First-principles data

Within DFT-PBEsol, substitutional gold on the palladium site in Ni<sub>7</sub>Pd [No. 123] (11.1% Au doping) is found to have a lattice parameter a of 2.521 angstrom, a cell length c of 13.86 angstrom, a ⟨d⟩ from the doped site to its 12 NNs of 2.608 angstrom and a change in cell volume per atom of 0.342 %.
Within DFT-r2SCAN, substitutional vanadium on the manganese site (site 3 of 3) in RhMn<sub>3</sub>La<sub>2</sub>P<sub>4</sub> [No. 115] (1-in-9 replacement) (remark: doubtful: a missing or small moment may come from starting with too little spin, or none) is found to have a substitution energy of -0.5 eV.